Cd4SnS5 (space group I4/mmm) (at 2 GPa) was studied in PBEsol, where its volume per atom equals 19.9 Å³/atom.
Within r2SCAN, Pb3SnSe4 (space group R-3m) is found to have a volume per atom of 28.9 Å³/atom.
Within LDA, Sc3Hf2ZrNi6 (space group C2/m) (remark: doubtful: it includes the strain energy of another functional's geometry) is found to have an enthalpy of mixing ΔH_mix from the P4/mmm end members ScZrNi2 and ScHfNi2 of -0.311 meV atom⁻¹.
VRu2Zn (space group P4/mmm) (at 12 GPa) was studied in r2SCAN+SOC, where its computed energy band gap equals 0.00 eV.
TiPtAuAg (space group I-4m2) was studied in PBEsol, where its electrical resistivity at 300 K equals 57.1 uOhm cm.
Si6GeCSn4 (space group C2) was studied in HSE06, where its formation energy from the elements equals 0.31 eV atom⁻¹.
In the lab, AgAlTe2 (I-42d) shows a = 6.3 Å (chalcopyrite, 300 K). chalcopyrite AgAlTe2 was studied in r2SCAN, where its cell length a equals 6.375 Å, its cell parameter along the c axis equals 12.10 Å, its D_calc equals 5.269 g/cm3, its nearest-neighbor distance averaged over all atoms equals 2.676 Å, its shortest Al–X distance (X in the first shell) equals 2.635 Å and its longest Al–X distance (X = first-shell neighbor) equals 2.635 Å.
Within r2SCAN, ScGa2AlN4 (space group Amm2) is found to have a computed energy band gap of 2.79 eV.
Within PBEsol, ordered Mg0.75Cd0.25As2 (space group C222) is found to have a formation energy from the elements of -0.23 eV atom⁻¹.
Within vdW-DF-cx, NiIr5 (space group P-6m2) is found to have a volume per atom of 13.7 Å³/atom.
Pb4SSeTe2 (space group Pmm2) was studied in MS-B86bl (remark: doubtful), where its m_e* equals 0.15 m_e.
Ti2Sn (space group P-62m) was studied in HSE06, where its density of states within about 0.2 eV of the Fermi energy equals 0.849 states/eV per atom.
Within HSE06, Rh4As4SO3 (space group Cm) is found to have a volume per atom of 14.4 Å³/atom.
Ag3BiS4 (space group I-42m) was studied in SevenNet-0 (machine-learned potential) (remark: doubtful: it relaxed to a cell whose proportions differ from the given one's by over 8%), where its bulk modulus B equals 52 GPa.
Within r2SCAN+SOC, BaSr2Zn (space group I4/mmm) is found to have a volume per atom of 44.2 Å³/atom.
As measured, HfO2 (phase not stated) has an electronic permittivity of 4 (from refractive index squared) and a refractive index of 1.95 (infrared). OII-HfO2 was studied in PBEsol, where its lowest ω_opt(Γ) (< 0 if imaginary) equals 83.17 cm⁻¹, its mean high-frequency relative permittivity equals 5.782 and its direction-averaged n(0) equals 2.405.